DFT-r2SCAN gives YMoN₃ [P2₁/m] an incompressibility of 133 GPa. r2SCAN+rVV10 predicts that beta-NH₄CH₂O₂N has a Bader partial charge averaged over C sites of 2.20 e, a Bader partial charge averaged over H sites of 0.50 e, a Bader partial charge averaged over O sites of -1.31 e and a Bader partial charge averaged over N sites of -1.28 e. r2SCAN+rVV10 predicts that InSbSe₄ [P2/m] has a ρλ along the worst axis of 285 ×10⁻¹⁶ Ω m². r2SCAN+U gives CuMn2O4 [Imma] a formation enthalpy of -1.7 eV atom⁻¹. DFT-r2SCAN predicts that Y3IrGa3Sn2 [P-62m] has a Vzz(Y) of 2.29 ×10²¹ V/m², an Y quadrupolar asymmetry parameter ηQ of 0.05, a Vzz(Ga) of -9.76 ×10²¹ V/m², a Ga quadrupolar asymmetry parameter ηQ of 0.08, an abs(CQ) for Ga of 40.4 MHz and a position of the highest-frequency peak in the gallium NQR spectrum of 20.2 MHz. DFT-r2SCAN gives LaRh₂Bi [R3̄m] a real part of the dielectric function at 633 nm of 3.2 and an ε″(633 nm) of 15. DFT-r2SCAN predicts that Ni₆RhIr [P6̄m2] has a log-log slope of magnetic moment versus volume of 0.68 and a bulk modulus of 236 GPa. r2SCAN+U predicts that MnUO₄ [Cmmm] has a distance to the convex hull of 17 meV per atom and a calculated density of 7.53 g/cm^3. In the lab, MnUO4 (Imma) shows a density of 7.38 g/cm³ (directly measured, about 2% below X-ray density).